Simulation summary

BaPbW2O6 (barium lead tungsten oxide) (Fm-3m, No. 225); r²SCAN+rVV10 (remark: doubtful: the cell and its end members may not have kept one structure); energy of mixing from BaWO3 and PbWO3 in the Pm-3m structure 1.265 meV/atom